Task: estimate the r2SCAN+U result for Ba2CrSnO6 (I4/mmm).
Answer: average spin moment m$_s$ per Cr site including the moments it induces 2 Bohr magnetons